DFT results

At the HSE level, CuEu (space group P6_3/mmc, hexagonal) shows an energy of formation of -0.11 eV/atom.